Calculated properties

With SevenNet-l3i5 (machine-learned potential), we obtain for arsenic incorporated on the selenium sublattice (As_{Se}) in WTaS₃Se [No. 156] (1 of 4 replaced) (remark: doubtful: it includes the strain energy of another functional's geometry) a ΔE_sub of 0.90 eV.
Calculations on antimony incorporated on the tin sublattice (Sb_{Sn}) in PbSnF₄ [No. 20] (1 of 4 replaced) with DFT (PBEsol) yield a ΔE_sub of 2.22 eV.
Calculations on S substituting for Cl in Ca3AsCl3 [Pm-3m] (1 in 12) with DFT (LDA) yield a ΔE_sub of 2.23 eV.
Calculations on tantalum incorporated on the scandium sublattice (Ta_{Sc}) in CsCl-type ScAl (1 of 16 replaced) with SCAN (remark: doubtful: it includes the strain energy of another functional's geometry) yield a ΔE_sub of 1.58 eV.
Calculations on cadmium incorporated on the aluminum sublattice (Cd_{Al}) in AlB₂N₃ [No. 119] (1 of 5 replaced) with SCAN (remark: doubtful: it includes the strain energy of another functional's geometry) yield a ΔE_sub of 7.14 eV.
Calculations on indium incorporated on the silicon sublattice (In_{Si}) in ordered Ge₀.₅Si₀.₅O₂ [No. 65] (1 of 4 replaced) with r2SCAN+rVV10 (remark: doubtful: it includes the strain energy of another functional's geometry) yield a ΔE_sub of 6.40 eV.
Calculations on zinc incorporated on the iron sublattice (Zn_{Fe}) in Heusler MnFe₂Al (1 of 16 replaced) with DFT (r2SCAN) (remark: not the ground state; doubtful) yield a ΔE_sub of -0.25 eV.
Calculations on silver incorporated on the gold sublattice (Ag_{Au}) (13-fold site) in gamma-brass Au₅Cd₈ (1 of 10 replaced) with DFT (r2SCAN) yield a ΔE_sub of 0.18 eV.
Calculations on chromium incorporated on the platinum sublattice (Cr_{Pt}) in TaPtSe₄ [No. 164] (1 of 4 replaced) with PET-OMat-S (machine-learned potential) (remark: doubtful: it includes the strain energy of another functional's geometry) yield a ΔE_sub of -0.01 eV.
Calculations on copper incorporated on the palladium sublattice (Cu_{Pd}) in cubic PdSe₂ (1 of 8 replaced) with DFT (PBE) yield a ΔE_sub of 0.47 eV.
With DFT (r2SCAN), we obtain for nitrogen incorporated on the oxygen sublattice (N_{O}) (12-fold site) in La₂O₃ [No. 12] (doped at 1 in 15, biaxially strained by -4.5% in the (112̄0) plane) (remark: doubtful: it includes the strain energy of another functional's geometry) a ΔE_sub of 5.32 eV.
Calculations on bismuth incorporated on the sulfur sublattice (Bi_{S}) in ordered MoS₀.₅Se₀.₅Te [No. 156] (1 of 4 replaced) with DFT (r2SCAN) (remark: doubtful: it includes the strain energy of another functional's geometry) yield a ΔE_sub of 2.08 eV.
With DFT (PBEsol), we obtain for antimony incorporated on the manganese sublattice (Sb_{Mn}) in MnSe [No. 166] (1 of 14 replaced) (remark: doubtful: it includes the strain energy of another functional's geometry) a ΔE_sub of 1.55 eV.
Calculations on selenium incorporated on the arsenic sublattice (Se_{As}) (site 8 of 8) in Sc₃B₅As₈ [No. 6] (1 of 16 replaced) with DFT (r2SCAN) (remark: doubtful: it includes the strain energy of another functional's geometry) yield a ΔE_sub of -0.66 eV.
With rVV10, we obtain for Ga substituting for Ge (next to 1 S and 2 Se) in SnGe3SSe3 [Pm] (1 in 12) (remark: doubtful) a ΔE_sub of 0.27 eV.
Calculations on cadmium incorporated on the tin sublattice (Cd_{Sn}) in Ni₂AuSn [No. 123] (1 of 8 replaced) with DFT (r2SCAN) (remark: doubtful: it includes the strain energy of another functional's geometry) yield a ΔE_sub of -0.04 eV.
With SevenNet-0 (machine-learned potential), we obtain for tin incorporated on the niobium sublattice (Sn_{Nb}) (site 1 of 5) in TaNb₅N₆ [No. 8] (1 of 15 replaced) a ΔE_sub of 4.35 eV.
Calculations on In substituting for Mg in wurtzite MgTe [P63mc] (1 in 18) with DFT (PBE) yield a ΔE_sub of 1.81 eV.
With DFT (PBE), we obtain for zirconium incorporated on the yttrium sublattice (Zr_{Y}) in LaYAl₂O₆ [No. 155] (1 of 4 replaced) a ΔE_sub of 3.38 eV.
Calculations on lead incorporated on the lithium sublattice (Pb_{Li}) in RbLiO [No. 194] (1 of 8 replaced) with DFT (PBEsol) yield a ΔE_sub of 3.01 eV.
With DFT (PBEsol), we obtain for silver incorporated on the magnesium sublattice (Ag_{Mg}) (6-fold site) in α-Mg₃Bi₂ [No. 164] (1 of 18 replaced) (remark: doubtful) a ΔE_sub of 1.33 eV.
Calculations on carbon incorporated on the nitrogen sublattice (C_{N}) (site 6 of 6) in ordered In₀.₅Ga₀.₅N [No. 8] (1 of 18 replaced) with DFT (PBE) yield a ΔE_sub of 2.94 eV.
With DFT (PBEsol), we obtain for germanium incorporated on the gallium sublattice (Ge_{Ga}) in ordered In₀.₂₅Ga₀.₂₅Al₀.₅N [No. 111] (doped at 1 in 4, biaxially strained by +1% in the (001) plane) (remark: doubtful) a ΔE_sub of 1.82 eV.
With DFT (PBE), we obtain for gallium incorporated on the aluminum sublattice (Ga_{Al}) (next to 8 Al, 1 Nb and 3 Ti) in TiNbAl₆ [No. 12] (1 of 18 replaced) (remark: doubtful: it includes the strain energy of another functional's geometry) a ΔE_sub of 0.11 eV.